Relaxed structures from a DFT study of an O vacancy near the interface of amorphous La2O3 on amorphous SiO2

They can include metastable forms and reference structures, such as a clean host or a free molecule. Learned potentials proposed many of the starting structures, and made any amorphous part.

A periodic cell (La36O123Si35, charge -2), relaxed in r2SCAN:
194
Lattice="11 0 0 0 11 0 0 0 26.0342" pbc="T T T"
Si 1.39 3.816 0.092
La 4.877 10.406 0.061
O 0.972 8.095 0.219
O 5.687 8.057 0.277
La 1.316 0.765 0.441
O 7.392 10.77 0.57
La 8.713 2.939 0.803
O 9.958 0.355 0.852
O 0.129 3.176 0.882
O 2.748 3.278 0.876
La 10.329 6.411 0.915
O 2.99 10.335 1.089
La 2.81 7.015 1.402
O 6.127 3.25 1.546
O 8.801 4.928 2.227
O 5.364 10.553 2.441
La 7.229 8.961 2.486
O 0.908 6.091 2.606
O 9.508 8.242 2.567
La 6.466 5.291 2.806
O 1.268 0.852 2.897
O 8.601 2.005 2.879
O 4.097 5.681 2.927
La 10.046 0.015 3.34
La 2.69 3.782 3.373
O 2.731 8.265 3.419
La 6.346 1.5 3.474
La 3.104 10.605 3.512
O 6.38 7.459 4.041
O 4.061 2.162 4.084
La 9.588 3.861 4.289
La 0.168 7.525 4.256
O 7.869 10.243 4.353
O 6.954 4.023 4.568
O 0.968 3.591 4.945
O 0.294 9.776 4.95
La 4.002 7.107 4.986
O 10.07 1.602 5.1
O 3.545 4.866 5.602
O 9.988 5.775 5.655
O 6.308 1.412 5.809
La 1.165 1.47 5.964
O 2.948 10.695 5.991
O 1.802 7.309 6.115
La 7.385 8.557 6.109
La 5.312 3.471 6.234
La 8.45 1.021 6.605
La 1.419 5.083 6.838
O 5.213 8.208 6.848
La 1.292 9.374 7.117
O 8.731 3.14 7.598
O 10.576 0.097 7.725
O 7.331 10.284 7.676
La 4.828 10.571 7.722
La 8.782 5.622 7.817
O 8.882 7.945 7.801
O 1.399 2.783 7.862
O 6.264 4.967 8.041
O 4.944 2.054 8.314
O 10.89 5.293 8.661
O 2.746 10.046 8.695
O 2.901 5.399 8.854
La 4.812 6.823 9.118
La 9.307 9.792 9.236
La 6.95 3.008 9.306
La 10.479 2.913 9.414
La 3.11 2.962 9.506
O 5.139 9.171 9.8
O 8.696 1.368 10.025
O 8.586 4.485 10.174
La 1.174 6.173 10.495
O 0.14 8.636 10.507
O 1.127 3.784 10.811
La 2.863 9.88 10.937
O 2.553 1.289 11.04
O 6.258 6.62 10.995
O 3.208 7.322 11.135
O 8.488 9.839 11.479
O 6.363 2.551 11.588
O 3.972 3.848 11.699
La 6.37 8.841 11.712
La 8.309 1.157 12.25
La 7.953 5.403 12.181
O 4.916 10.65 12.379
Si 5.252 3.264 12.53
O 10.611 6.317 12.508
O 10.702 1.72 12.717
La 1.906 2.697 12.709
La 10.315 8.801 12.738
O 1.575 9.87 13.049
La 4.071 6.241 13.077
O 8.573 3.39 13.272
O 5.864 4.538 13.296
O 1.796 5.145 13.37
O 8.279 7.595 13.441
O 4.575 2.087 13.509
Si 4.801 0.47 13.746
Si 0.384 5.778 13.845
O 5.793 7.769 13.837
O 9.667 10.779 14.02
Si 10.59 1.067 14.218
Si 1.988 10.453 14.49
O 6.233 0.321 14.56
O 10.456 4.687 14.609
O 3.534 10.954 14.613
O 1.133 0.847 14.73
Si 9.251 3.59 14.72
O 3.138 7.506 14.67
Si 7.185 7.729 14.654
O 0.557 7.081 14.853
O 9.919 2.184 15.2
O 7.439 9.14 15.453
Si 1.882 7.789 15.573
O 1.56 9.401 15.638
O 7.342 6.527 15.714
O 8.132 4.045 15.769
Si 6.819 10.553 15.892
Si 7.099 5.102 16.518
O 7.934 0.475 16.618
O 3.442 4.145 16.933
O 5.588 10.355 16.917
O 2.092 7.342 17.127
O 4.604 6.441 17.429
O 1.092 2.884 17.61
Si 4.938 4.778 17.678
Si 8.409 1.183 17.991
O 7.884 5.257 18.012
O 10.021 1.326 18.075
Si 2.577 3.395 18.068
Si 3.429 7.326 18.053
O 7.732 2.63 18.215
O 3.982 8.834 18.299
Si 5.243 9.807 18.395
O 3.344 2.028 18.51
Si 10.923 2.542 18.678
O 9.956 3.821 18.907
Si 8.336 3.99 18.887
O 6.587 9.098 19.031
O 7.937 0.312 19.264
O 4.876 0.061 19.36
O 2.153 4.313 19.371
O 3.008 6.793 19.529
Si 3.774 1.154 19.775
Si 7.664 9.897 19.948
O 0.538 2.112 20.132
O 9.105 9.192 20.213
O 2.49 0.358 20.378
O 7.865 4.066 20.441
Si 2.646 5.475 20.367
O 4.353 2.155 20.922
Si 1.162 0.964 21.085
O 0.443 8.274 21.11
O 3.893 4.87 21.202
O 0.011 10.846 21.23
Si 10.307 9.403 21.299
O 6.932 10.148 21.368
O 1.544 5.953 21.494
Si 4.443 3.498 21.809
Si 7.543 3.782 21.973
Si 1.439 7.46 22.097
O 2.982 8.029 22.13
O 5.955 3.754 22.273
O 1.668 1.532 22.526
O 8.116 2.345 22.513
O 9.615 9.283 22.749
Si 6.371 10.071 22.845
O 8.145 4.979 22.869
O 4.82 9.655 23.018
O 3.621 3.232 23.204
Si 3.942 8.331 23.375
O 6.434 0.522 23.558
O 0.926 7.694 23.621
O 7.215 8.993 23.71
Si 2.523 2.136 23.764
O 4.974 7.166 23.801
Si 7.6 1.63 23.881
Si 8.787 8.65 23.949
O 9.01 7.076 24.112
Si 8.312 5.62 24.333
O 8.828 0.829 24.599
O 1.442 2.947 24.688
O 3.085 8.653 24.731
O 0.964 10.26 24.687
O 3.392 1.241 24.805
Si 1.376 8.745 24.843
O 6.999 2.674 24.925
O 6.872 5.9 25.071
Si 5.519 6.791 25.308
O 9.223 4.83 25.357
O 9.197 9.279 25.377
La 4.876 3.459 25.727
Si 8.835 10.789 25.894
O 1.377 5.395 25.979
O 4.504 5.745 25.996

A periodic cell (La36O123Si35, charge -2), relaxed in r2SCAN:
194
Lattice="11 0 0 0 11 0 0 0 26.0342" pbc="T T T"
Si 1.371 3.9 0.064
La 4.903 10.444 0.114
O 5.708 8.094 0.256
O 0.962 8.211 0.324
La 1.327 0.875 0.472
O 7.401 10.804 0.564
O 9.97 0.412 0.807
La 8.723 3.013 0.802
O 2.726 3.321 0.822
O 0.12 3.282 0.878
La 10.325 6.471 0.963
O 3.007 10.488 1.093
La 2.831 7.048 1.429
O 6.122 3.261 1.496
O 8.786 4.941 2.226
O 5.382 10.586 2.439
O 9.449 8.226 2.516
La 7.196 8.976 2.562
O 0.892 6.215 2.654
O 8.572 2.005 2.833
La 6.432 5.328 2.775
O 1.25 0.95 2.886
O 4.063 5.642 2.905
La 10.055 0.014 3.285
O 3.043 8.342 3.32
La 6.314 1.574 3.409
La 2.614 3.784 3.369
La 3.091 10.645 3.54
O 6.402 7.421 4.048
O 4.019 2.17 4.061
La 10.925 7.487 4.338
La 9.461 3.809 4.37
O 6.848 3.997 4.485
O 7.951 10.129 4.462
O 0.379 9.783 4.793
O 0.874 3.634 4.924
O 10.036 1.544 5.043
La 4.001 7.101 4.976
O 3.521 4.83 5.577
O 9.729 5.788 5.614
O 6.374 1.429 5.711
La 1.16 1.419 5.909
O 1.742 7.269 5.976
O 2.934 10.714 5.994
La 5.269 3.403 6.195
La 7.503 8.427 6.177
La 8.443 0.878 6.537
La 1.448 5.066 6.79
O 5.217 8.102 6.849
La 1.047 9.271 7.066
O 9.611 8.279 7.309
O 8.742 3.109 7.485
O 10.663 0.334 7.692
O 1.527 2.778 7.748
O 7.328 10.156 7.684
La 4.717 10.389 7.7
La 8.81 5.666 7.89
O 6.203 4.844 8.043
O 4.956 1.924 8.264
O 10.879 5.209 8.586
O 2.647 9.679 8.594
O 2.865 5.344 8.836
La 4.834 6.725 9.016
La 10.53 2.718 9.146
La 6.994 2.883 9.199
La 9.315 9.727 9.241
La 3.172 2.918 9.407
O 5.014 9.056 9.78
O 8.792 1.307 9.976
O 8.581 4.373 10.085
La 1.084 5.996 10.483
O 0.192 8.834 10.532
O 1.103 3.632 10.737
La 2.668 9.706 10.842
O 2.568 1.161 10.872
O 5.879 6.434 11.179
O 2.983 7.224 11.184
La 6.377 8.777 11.548
O 8.458 9.93 11.505
O 6.476 2.533 11.561
O 4.065 3.797 11.595
La 7.949 5.388 11.975
La 8.451 1.173 12.218
O 4.893 10.529 12.369
Si 5.319 3.209 12.465
La 1.964 2.509 12.57
La 10.194 8.743 12.642
O 10.716 6.279 12.702
La 4.148 6.104 12.802
O 10.914 1.476 12.991
O 1.502 9.662 13.125
O 8.766 3.438 13.226
O 5.875 4.448 13.334
O 4.592 2.042 13.392
O 1.861 4.883 13.359
O 8.127 7.541 13.387
Si 4.757 0.43 13.664
O 5.603 7.796 13.831
Si 0.526 5.591 13.926
O 9.463 10.701 14.089
Si 10.544 0.826 14.442
O 3.369 0.128 14.468
Si 2.029 10.196 14.53
O 6.13 0.326 14.587
Si 7.032 7.742 14.562
Si 9.301 3.55 14.726
O 10.541 4.619 14.807
O 1.022 6.771 14.996
O 0.887 0.201 15.185
O 9.867 2.105 15.276
O 7.329 9.103 15.423
O 3.647 6.39 15.458
O 2.461 8.911 15.456
O 8.036 4.054 15.673
O 7.197 6.564 15.691
Si 2.298 7.342 15.788
Si 6.741 10.522 15.861
Si 6.992 5.114 16.35
Si 4.491 5.426 16.574
O 7.875 0.378 16.654
O 5.502 10.321 16.896
O 3.342 4.302 16.96
O 2.18 7.272 17.409
O 1.051 2.988 17.681
O 7.465 5.122 17.945
O 4.629 6.426 17.871
Si 8.363 1.149 17.977
O 9.969 1.383 18.045
Si 2.49 3.585 18.137
O 7.596 2.564 18.152
Si 3.455 7.417 18.405
Si 5.238 9.912 18.422
O 3.978 8.925 18.49
O 3.441 2.377 18.629
Si 10.809 2.624 18.67
Si 8.136 3.938 18.828
O 9.771 3.878 18.799
O 6.575 9.195 19.044
O 4.867 0.236 19.282
O 7.978 0.353 19.323
O 2.066 4.599 19.343
Si 3.788 1.312 19.787
O 3.019 6.969 19.871
Si 7.655 9.945 20
O 0.407 2.235 20.143
O 2.438 0.552 20.252
O 9.077 9.2 20.25
O 7.687 4.034 20.383
Si 2.595 5.565 20.526
Si 1.108 1.065 21.041
O 4.422 2.162 21.013
O 3.906 4.825 21.096
O 0.038 10.865 21.128
O 0.379 8.261 21.2
Si 10.291 9.45 21.322
O 6.873 10.204 21.383
O 1.536 5.968 21.697
Si 4.44 3.528 21.874
Si 7.51 3.801 21.97
Si 1.376 7.513 22.244
O 2.891 8.134 22.233
O 5.932 3.843 22.352
O 1.632 1.614 22.473
O 8.069 2.35 22.463
O 8.201 4.99 22.795
O 9.594 9.456 22.765
Si 6.33 10.129 22.875
O 4.78 9.712 23.047
O 3.53 3.346 23.197
Si 3.896 8.406 23.451
O 6.389 0.587 23.568
O 0.86 7.765 23.748
O 7.198 9.055 23.708
Si 2.456 2.21 23.754
O 4.916 7.214 23.806
Si 7.593 1.662 23.874
O 9.009 7.143 23.928
Si 8.777 8.72 23.927
Si 8.343 5.69 24.254
O 8.811 0.829 24.554
O 1.368 3.025 24.652
O 0.961 10.347 24.706
O 3.355 1.321 24.75
O 3.065 8.714 24.817
O 7.032 2.743 24.894
O 6.891 5.984 24.949
Si 1.353 8.841 24.944
O 9.241 4.935 25.309
Si 5.539 6.831 25.289
O 9.192 9.294 25.372
La 4.869 3.478 25.72
Si 8.836 10.819 25.882
O 1.388 5.478 25.964
O 4.57 5.762 26.002

A periodic cell (La36O123Si35, charge -1, net moment 1 μB), relaxed in r2SCAN:
194
Lattice="11 0 0 0 11 0 0 0 26.0342" pbc="T T T"
Si 1.362 3.922 0.028
O 4.6 5.717 0.04
La 4.914 10.498 0.098
O 0.954 8.2 0.304
O 5.768 8.034 0.361
La 1.404 0.874 0.474
O 7.476 10.796 0.622
O 10.028 0.442 0.799
La 8.732 3.03 0.781
O 2.713 3.358 0.794
O 0.123 3.342 0.897
La 10.362 6.452 0.884
O 3 10.327 1.113
La 2.86 7.112 1.346
O 6.258 3.428 1.522
O 8.837 5 2.21
O 9.56 8.295 2.542
La 7.266 9.009 2.505
O 5.405 10.506 2.531
O 0.977 6.134 2.556
La 6.471 5.432 2.716
O 1.312 0.945 2.93
O 8.56 2.021 2.868
O 4.108 5.776 2.932
La 2.656 3.937 3.246
La 10.066 0.057 3.263
La 6.24 1.657 3.252
O 2.704 8.299 3.403
La 3.156 10.581 3.471
O 6.386 7.531 4.073
O 3.95 2.305 4.156
La 0.21 7.585 4.179
La 9.537 3.92 4.255
O 6.904 4.146 4.51
O 8.039 10.159 4.478
O 0.948 3.749 4.808
O 0.376 9.868 4.862
O 10.159 1.657 5.034
La 4.007 7.161 4.974
O 6.331 1.474 5.599
La 1.341 1.568 5.608
O 3.538 4.976 5.628
O 9.943 5.83 5.647
O 3.021 10.687 5.999
La 5.282 3.468 6.115
O 1.769 7.379 6.105
La 7.425 8.47 6.106
La 8.402 0.944 6.351
La 1.398 5.139 6.744
O 5.244 8.137 6.896
La 1.254 9.481 7.034
O 1.545 2.745 7.63
O 8.698 3.054 7.566
O 7.343 10.295 7.633
La 4.816 10.486 7.716
O 10.542 0.207 7.821
La 8.766 5.58 7.804
O 8.853 7.901 7.899
O 6.208 4.928 8.07
O 5.008 1.975 8.267
O 10.872 5.145 8.591
O 2.756 9.823 8.662
O 2.846 5.351 8.869
La 10.574 2.618 9.036
La 4.781 6.747 9.014
La 6.986 2.936 9.246
La 9.244 9.831 9.2
La 3.152 2.911 9.339
O 5.136 9.073 9.79
O 8.834 1.352 10.081
O 8.463 4.587 10.136
La 1.086 5.958 10.441
O 0.118 8.66 10.581
O 1.09 3.586 10.68
O 2.561 1.158 10.848
La 2.693 9.733 10.88
O 6.015 6.528 11.147
O 3.066 7.232 11.142
O 4.088 3.783 11.546
O 8.43 9.816 11.465
O 6.479 2.467 11.6
La 6.291 8.835 11.674
La 7.929 5.322 12.133
La 8.46 1.139 12.262
O 4.747 10.502 12.433
La 1.934 2.512 12.526
Si 5.303 3.17 12.451
O 10.62 6.253 12.677
La 10.23 8.744 12.684
La 4.147 6.085 12.775
O 10.938 1.444 13.049
O 1.5 9.699 13.132
O 1.826 4.927 13.241
O 8.754 3.359 13.263
O 5.867 4.425 13.302
O 4.546 2.038 13.395
O 8.104 7.558 13.374
Si 4.69 0.434 13.72
Si 0.49 5.582 13.874
O 5.584 7.744 13.865
O 9.449 10.681 14.088
Si 10.54 0.79 14.49
O 3.32 0.163 14.553
O 6.092 0.299 14.585
Si 7.028 7.725 14.581
Si 2.012 10.182 14.569
Si 9.31 3.506 14.759
O 10.556 4.572 14.767
O 0.996 6.765 14.934
O 0.837 0.116 15.257
O 9.87 2.07 15.319
O 3.611 6.324 15.413
O 2.477 8.861 15.416
O 7.305 9.096 15.421
O 8.044 4.042 15.677
O 7.23 6.534 15.679
Si 2.281 7.296 15.755
Si 6.714 10.513 15.878
Si 6.989 5.095 16.363
O 7.854 0.38 16.64
Si 4.471 5.393 16.557
O 5.486 10.308 16.913
O 3.338 4.265 16.954
O 2.158 7.231 17.372
O 1.029 2.983 17.664
O 4.612 6.42 17.825
Si 8.341 1.129 17.984
O 9.946 1.368 18.041
O 7.443 5.101 17.951
Si 2.478 3.55 18.133
O 7.573 2.543 18.165
Si 3.429 7.394 18.38
Si 5.213 9.885 18.441
O 3.946 8.904 18.462
O 3.414 2.323 18.604
Si 10.789 2.614 18.657
Si 8.117 3.918 18.84
O 9.749 3.867 18.781
O 6.544 9.16 19.062
O 4.84 0.202 19.303
O 7.956 0.307 19.309
O 2.077 4.56 19.346
Si 3.756 1.284 19.789
O 3.002 6.939 19.843
Si 7.641 9.906 20.008
O 0.39 2.231 20.124
O 2.405 0.528 20.254
O 9.065 9.163 20.251
O 7.675 4.021 20.391
Si 2.588 5.543 20.526
Si 1.072 1.056 21.028
O 4.382 2.157 21.001
O 3.902 4.822 21.116
O 10.991 10.867 21.107
O 0.416 8.278 21.183
Si 10.289 9.431 21.313
O 6.877 10.179 21.398
O 1.52 5.96 21.682
Si 4.42 3.509 21.884
Si 7.497 3.783 21.98
Si 1.394 7.507 22.233
O 2.934 8.066 22.25
O 5.919 3.794 22.359
O 1.581 1.618 22.456
O 8.081 2.338 22.464
O 8.171 4.989 22.796
O 9.604 9.424 22.762
Si 6.341 10.111 22.895
O 4.796 9.682 23.076
O 3.508 3.316 23.203
Si 3.921 8.367 23.482
O 6.401 0.575 23.58
Si 2.413 2.192 23.738
O 0.854 7.787 23.725
O 7.218 9.053 23.74
Si 7.617 1.644 23.875
O 4.949 7.2 23.89
Si 8.797 8.707 23.942
O 9.024 7.128 23.96
Si 8.35 5.671 24.257
O 8.832 0.802 24.552
O 1.329 3.004 24.65
O 3.285 1.267 24.721
O 0.964 10.358 24.727
O 3.054 8.689 24.821
O 7.086 2.733 24.901
Si 1.351 8.847 24.928
O 6.93 5.961 25.005
O 9.28 4.901 25.279
Si 5.572 6.787 25.368
O 9.231 9.288 25.383
La 4.893 3.35 25.735
O 1.398 5.499 25.883
Si 8.891 10.817 25.89

A periodic cell (La36O123Si35), relaxed in r2SCAN:
194
Lattice="11 0 0 0 11 0 0 0 26.0342" pbc="T T T"
Si 1.361 3.882 0.06
La 4.897 10.445 0.053
O 5.731 8.099 0.252
O 0.948 8.187 0.306
La 1.329 0.848 0.462
O 7.406 10.818 0.567
O 9.972 0.411 0.814
La 8.711 2.988 0.757
O 2.731 3.334 0.819
O 0.116 3.279 0.903
La 10.318 6.448 0.881
O 3.01 10.432 1.085
La 2.804 7.03 1.375
O 6.091 3.266 1.527
O 8.769 4.98 2.165
O 5.379 10.561 2.427
La 7.237 8.979 2.465
O 0.889 6.103 2.571
O 9.514 8.3 2.561
O 8.589 2.035 2.832
La 6.449 5.316 2.782
O 1.281 0.905 2.933
O 4.088 5.721 2.916
La 10.034 0.032 3.283
La 2.704 3.816 3.309
La 6.337 1.54 3.418
O 2.7 8.287 3.387
La 3.136 10.61 3.478
O 6.381 7.483 4.026
O 4.03 2.18 4.078
La 9.62 3.899 4.197
La 0.181 7.564 4.21
O 7.895 10.265 4.362
O 6.938 4.029 4.54
O 0.978 3.646 4.854
O 0.282 9.834 4.933
O 10.086 1.649 5.039
La 3.993 7.136 4.959
O 3.559 4.907 5.596
O 9.99 5.778 5.621
O 6.276 1.403 5.759
La 1.221 1.488 5.765
O 2.978 10.669 5.974
O 1.79 7.341 6.095
La 7.393 8.527 6.08
La 5.307 3.463 6.195
La 8.425 0.984 6.465
La 1.414 5.098 6.761
O 5.232 8.167 6.849
La 1.269 9.417 7.071
O 8.693 3.076 7.595
O 1.492 2.752 7.71
O 7.345 10.285 7.654
La 4.821 10.543 7.687
O 10.553 0.194 7.768
La 8.776 5.588 7.774
O 8.863 7.915 7.803
O 6.23 4.943 8.052
O 4.987 2.009 8.311
O 10.88 5.187 8.596
O 2.748 9.959 8.667
O 2.862 5.369 8.854
La 4.787 6.766 9.027
La 10.543 2.728 9.16
La 9.272 9.806 9.188
La 6.98 2.962 9.29
La 3.131 2.925 9.4
O 5.119 9.098 9.78
O 8.81 1.355 10.076
O 8.517 4.566 10.139
La 1.097 6.035 10.45
O 0.091 8.578 10.53
O 1.094 3.64 10.734
O 2.579 1.199 10.928
La 2.784 9.794 10.887
O 6.051 6.536 11.119
O 3.104 7.261 11.117
O 8.459 9.81 11.441
O 6.494 2.505 11.625
O 4.102 3.815 11.572
La 6.322 8.84 11.656
La 7.957 5.328 12.143
La 8.45 1.131 12.271
O 4.822 10.557 12.401
Si 5.318 3.205 12.478
La 1.938 2.555 12.596
O 10.639 6.266 12.685
La 10.247 8.742 12.675
La 4.159 6.114 12.783
O 10.936 1.446 13.02
O 1.529 9.681 13.103
O 8.772 3.36 13.254
O 5.886 4.466 13.317
O 1.863 4.972 13.256
O 4.568 2.071 13.422
O 8.12 7.569 13.363
Si 4.729 0.46 13.71
O 5.602 7.774 13.84
Si 0.513 5.6 13.886
O 9.467 10.674 14.071
O 3.35 0.151 14.512
Si 10.556 0.789 14.467
Si 2.038 10.177 14.54
O 6.128 0.321 14.578
Si 7.04 7.74 14.571
O 10.593 4.554 14.75
Si 9.331 3.504 14.751
O 0.998 6.777 14.955
O 0.868 0.125 15.214
O 9.885 2.062 15.304
O 3.626 6.335 15.415
O 2.493 8.867 15.405
O 7.32 9.107 15.413
O 8.072 4.058 15.663
O 7.228 6.541 15.66
Si 2.294 7.306 15.763
Si 6.734 10.525 15.875
Si 7.007 5.102 16.354
O 7.879 0.378 16.646
Si 4.483 5.393 16.557
O 3.344 4.265 16.943
O 5.492 10.326 16.894
O 2.174 7.243 17.378
O 1.045 2.965 17.679
O 4.623 6.414 17.83
O 7.474 5.116 17.938
Si 8.357 1.14 17.986
O 9.963 1.367 18.063
O 7.595 2.56 18.142
Si 2.487 3.559 18.132
Si 3.448 7.398 18.382
Si 5.223 9.897 18.421
O 3.964 8.909 18.451
O 3.438 2.355 18.631
Si 10.807 2.61 18.682
Si 8.136 3.929 18.831
O 9.769 3.866 18.807
O 6.561 9.175 19.032
O 4.852 0.211 19.29
O 7.947 0.339 19.317
O 2.068 4.588 19.323
Si 3.774 1.29 19.793
O 3.026 6.949 19.85
Si 7.639 9.924 19.991
O 0.41 2.232 20.155
O 9.065 9.191 20.247
O 2.423 0.53 20.256
O 7.665 4.025 20.378
Si 2.588 5.55 20.512
Si 1.098 1.05 21.046
O 4.403 2.14 21.024
O 3.885 4.803 21.106
O 0.014 10.864 21.139
O 0.385 8.264 21.183
Si 10.283 9.44 21.314
O 6.855 10.173 21.378
O 1.525 5.963 21.676
Si 4.423 3.508 21.88
Si 7.489 3.799 21.964
Si 1.375 7.505 22.22
O 2.898 8.112 22.227
O 5.915 3.826 22.363
O 1.632 1.583 22.485
O 8.061 2.355 22.468
O 8.172 5 22.784
O 9.594 9.419 22.766
Si 6.331 10.101 22.872
O 4.781 9.695 23.083
O 3.525 3.32 23.218
Si 3.897 8.377 23.448
O 6.403 0.556 23.574
O 0.855 7.761 23.728
O 7.197 9.024 23.708
Si 2.453 2.178 23.76
O 4.922 7.191 23.814
Si 7.589 1.652 23.866
Si 8.777 8.7 23.933
O 9.015 7.123 23.999
Si 8.331 5.664 24.251
O 8.821 0.846 24.563
O 1.355 2.969 24.676
O 0.965 10.336 24.721
O 3.354 1.294 24.77
O 3.06 8.681 24.818
O 7.013 2.716 24.902
Si 1.349 8.823 24.925
O 6.888 5.946 24.977
O 9.238 4.88 25.284
Si 5.548 6.825 25.296
O 9.185 9.296 25.377
La 4.876 3.492 25.693
O 1.377 5.459 25.917
Si 8.842 10.823 25.875
O 4.568 5.772 26.027

A periodic cell (La36O123Si35, charge -1, net moment 1 μB), relaxed in r2SCAN:
194
Lattice="11 0 0 0 11 0 0 0 26.0342" pbc="T T T"
Si 1.38 3.829 0.086
La 4.894 10.409 0.067
O 0.978 8.113 0.231
O 5.697 8.062 0.263
La 1.322 0.781 0.446
O 7.404 10.764 0.567
O 9.97 0.357 0.845
La 8.712 2.945 0.798
O 0.126 3.194 0.888
O 2.742 3.285 0.86
La 10.329 6.419 0.915
O 3.001 10.362 1.082
La 2.814 7.007 1.397
O 6.128 3.245 1.546
O 8.793 4.936 2.216
O 5.372 10.548 2.437
La 7.235 8.956 2.49
O 0.906 6.086 2.601
O 9.515 8.252 2.565
La 6.467 5.284 2.821
O 1.273 0.863 2.898
O 8.602 2.004 2.869
O 4.099 5.68 2.922
La 10.047 0.015 3.33
La 2.692 3.781 3.362
O 2.726 8.264 3.409
La 6.349 1.495 3.475
La 3.108 10.604 3.505
O 6.385 7.455 4.047
O 4.067 2.17 4.08
La 0.175 7.531 4.247
La 9.603 3.862 4.267
O 7.873 10.247 4.356
O 6.962 4.003 4.576
O 0.972 3.59 4.933
O 0.3 9.787 4.946
La 3.999 7.109 4.981
O 10.071 1.606 5.091
O 3.544 4.87 5.599
O 9.994 5.77 5.645
O 6.278 1.384 5.817
La 1.167 1.47 5.943
O 2.956 10.691 5.98
O 1.8 7.314 6.114
La 7.378 8.553 6.114
La 5.301 3.459 6.225
La 8.44 1.012 6.579
La 1.411 5.084 6.821
O 5.208 8.199 6.851
La 1.288 9.383 7.104
O 8.71 3.121 7.606
O 10.555 0.099 7.729
O 7.331 10.285 7.684
La 4.82 10.582 7.702
O 1.398 2.779 7.847
La 8.769 5.609 7.791
O 8.863 7.932 7.815
O 6.248 4.962 8.047
O 4.933 2.052 8.319
O 10.875 5.275 8.642
O 2.735 10.071 8.684
O 2.884 5.397 8.852
La 4.795 6.811 9.089
La 9.292 9.794 9.229
La 6.939 2.999 9.302
La 10.473 2.894 9.381
La 3.098 2.963 9.494
O 5.118 9.157 9.793
O 8.695 1.363 10.046
O 8.57 4.494 10.164
La 1.138 6.166 10.469
O 0.134 8.64 10.523
O 1.108 3.776 10.804
La 2.83 9.876 10.916
O 2.537 1.284 11.034
O 6.192 6.601 11.028
O 3.164 7.327 11.122
O 8.474 9.826 11.492
O 6.377 2.585 11.61
O 3.972 3.851 11.703
La 6.344 8.846 11.681
La 7.928 5.388 12.151
La 8.308 1.149 12.251
O 4.898 10.649 12.368
Si 5.244 3.271 12.546
O 10.609 6.306 12.519
La 1.891 2.683 12.69
La 10.306 8.794 12.735
O 10.694 1.708 12.755
La 4.061 6.242 13.01
O 1.571 9.85 13.071
O 8.569 3.397 13.285
O 5.835 4.539 13.347
O 1.788 5.114 13.393
O 4.569 2.085 13.514
O 8.28 7.549 13.472
Si 4.791 0.466 13.734
O 5.776 7.785 13.834
Si 0.383 5.767 13.851
O 9.648 10.768 14.05
Si 10.578 1.05 14.25
O 6.231 0.315 14.544
Si 1.99 10.438 14.506
Si 7.164 7.739 14.64
O 3.532 10.958 14.616
Si 9.258 3.587 14.716
O 10.439 4.704 14.651
O 1.115 0.813 14.777
O 3.186 7.384 14.751
O 0.573 7.071 14.861
O 9.911 2.187 15.226
O 7.436 9.132 15.46
Si 1.906 7.747 15.584
O 1.626 9.362 15.657
O 8.112 4.043 15.771
O 7.272 6.547 15.752
Si 6.817 10.553 15.873
Si 7.177 5.131 16.518
O 7.929 0.478 16.605
O 3.469 4.116 16.948
O 5.589 10.367 16.907
O 2.083 7.304 17.158
Si 4.934 4.828 17.378
O 4.598 6.426 17.491
O 1.094 2.865 17.614
Si 8.398 1.167 17.983
O 7.825 5.234 18.044
O 10.01 1.323 18.075
Si 2.552 3.388 18.088
Si 3.403 7.35 18.087
O 7.714 2.62 18.21
O 3.995 8.836 18.277
Si 5.257 9.814 18.381
O 3.409 2.103 18.562
Si 10.91 2.529 18.68
O 9.945 3.818 18.896
Si 8.326 3.959 18.908
O 6.59 9.093 19.018
O 4.88 0.065 19.346
O 7.929 0.304 19.257
O 2.161 4.388 19.316
O 3.036 6.824 19.57
Si 3.799 1.157 19.802
Si 7.667 9.886 19.947
O 0.544 2.125 20.127
O 9.11 9.183 20.202
O 2.492 0.379 20.357
O 7.822 4.046 20.441
Si 2.653 5.495 20.383
O 4.403 2.132 20.954
Si 1.161 0.965 21.083
O 3.946 4.826 21.089
O 0.439 8.25 21.115
O 0.024 10.833 21.193
Si 10.311 9.393 21.292
O 6.927 10.137 21.358
O 1.576 5.943 21.527
Si 4.451 3.492 21.827
Si 7.541 3.776 21.996
Si 1.44 7.463 22.122
O 2.978 8.037 22.135
O 5.953 3.77 22.306
O 1.665 1.538 22.515
O 8.113 2.336 22.506
O 9.618 9.301 22.739
Si 6.375 10.064 22.842
O 8.167 4.979 22.855
O 4.822 9.655 23.009
O 3.569 3.285 23.177
Si 3.944 8.336 23.382
O 6.439 0.517 23.549
O 0.925 7.703 23.637
O 7.224 8.988 23.7
Si 2.506 2.159 23.761
O 4.971 7.163 23.792
Si 7.604 1.619 23.883
Si 8.797 8.653 23.941
O 9.029 7.079 24.081
Si 8.328 5.628 24.322
O 8.836 0.821 24.592
O 1.416 2.954 24.68
O 3.09 8.66 24.736
O 0.975 10.275 24.682
O 3.403 1.277 24.78
O 7.003 2.671 24.918
Si 1.382 8.761 24.856
O 6.883 5.911 25.044
O 9.233 4.836 25.346
Si 5.529 6.793 25.299
O 9.209 9.275 25.37
La 4.879 3.457 25.738
Si 8.847 10.784 25.891
O 1.376 5.407 25.965
O 4.52 5.745 25.991
